1. CsNaTc2O8 (R-3m): r2SCAN electron density of states mass 11 m_e, effective density of conduction states at 300 K 8.9e+20 per cm³, distance to the next conduction band 0.00 eV, hole mass 6.4 m_e, hole density of states mass 12 m_e, effective density of valence states at 300 K 1e+21 per cm³